First-principles data

Q: What does r2SCAN ΔSCF on r2SCAN+rVV10 geometries give for a surface Mo atom (bonded to 10 Mo, and to C of the adsorbate; level with the adsorbate-free surface's top heavy atom) beside intact adsorbed Hf(NEt2)4 on clean (110) surface of molybdenum (coverage 0.65 × 10¹⁴ cm⁻²) (remark: its lab check passed, but had no case like this)?
A: The Mo 3d5/2 BE (vs. E_F, one-point calibration to experiment) is 227.64 eV, the Mo 3d5/2 core-level shift with respect to the substrate line is -0.25 eV, the initial-state contribution to the Mo 3d5/2 core-level shift relative to the substrate peak is -0.10 eV and the final-state (screening) contribution to the Mo 3d5/2 binding energy shift from the substrate line is -0.15 eV.